DFT results

With r2SCAN, we obtain for Pb3CdSe4 (space group C2/m) (remark: without LO-TO splitting) a maximum zone-center phonon frequency (no LO-TO splitting) of 152 cm-1.

With PET-MAD-S 1.6 (machine-learned potential), we obtain for Ca2HgF6 (space group Immm) (+2.4% biaxial strain in the (001) plane, other dimensions held) an energy difference ΔE with respect to the unstrained lattice of 9.257 meV per atom and a mean in-plane stress σ_∥ (positive = tensile) of 4.265 GPa.

Calculations on Ga2SeTeS (space group Cc) with r2SCAN yield an ε_∞ (isotropic average) of 7.133 and a long-wavelength index of refraction (isotropic average) of 2.671.

Calculations on Mo2SSeTe2 (space group R3m) (-2.4% biaxial strain in the (0001) plane) with LDA yield a mean atomic volume of 20.5 Å^3/atom.